Calculated properties

aluminium nitride (AlN), nearest-neighbor Ge_Al–Zn_Al pair, charge -1, spin 1/2, about C1 symmetry, nucleus: N with 3 Al at 1.87 to 1.89 Å and 1 Ge at 1.99 Å, 1.99 Å from the atom with the most spin
functional: r²SCAN on HSE06 geometries
remark: this charge is never the stable one
quadrupole coupling eQVzz/h of ¹⁴N: 1.43 MHz
net spin on the atom (in its Voronoi cell): 0.150 electrons